r²SCAN predicts that Co3CuAl3 [R3m] (+1.5% uniaxial strain along [0001]) has a DOS within ~0.2 eV of EF of 0.566 states/eV per atom, a degree of spin polarisation around EF of -46.85 % and a maximum local spin moment of 2.003 μB.
HSE06 gives Mg₃RuPd₂InGe₂ [Amm2, no. 38] a DOS within ~0.2 eV of EF of 0.360 states/eV per atom.
PBEsol gives orthorhombic beryllium silicon nitride (-1.6% uniaxial strain along [010]) a unit-cell parameter a of 4.994 angstrom, a b of 5.652 angstrom, a lattice parameter c of 4.684 angstrom, a mass per unit volume of 3.271 g/cm3, a nearest-neighbor distance averaged over all atoms of 1.740 angstrom and a minimum distance from N to its nearest neighbors of 1.739 angstrom. Experimentally, BeSiN2 (Pna21) has a = 2.869, c = 4.668 Å (mean value; basic cell, superstructure ignored, on the paper's own axes). Experimentally, unstrained BeSiN2 (Pna21) has a density of 3.24 g/cm³ (298 K, X-ray).
optB88-vdW predicts that AlGa₄NSb₄ [R3m, no. 160] has a DOS within ~0.2 eV of EF of 0.125 states/eV per atom.
HSE06+D3(BJ) gives ZnSeO₄ (zinc selenate) [I4₁/a, no. 88] (+0.75% uniaxial strain along [100]) a calculated bandgap of 4.10 eV.
WC predicts that La2AlInO6 [R-3] has a calculated minimum direct energy gap of 4.266 eV.
HSE06 gives ordered Al₀.₅In₀.₅TaO₄ [Cm, no. 8] an average distance from the Al site to its 6 nearest neighbors of 1.976 angstrom.
MACE-MPA-0 (machine-learned potential) gives CaFeNiSi₂ [I4̄m2, no. 119] (-3% biaxial strain in the (001) plane, other dimensions held) an E(ε) − E(0) of 21.80 meV/atom and an average of the two in-plane principal stresses (tension taken as positive) of -8.084 GPa.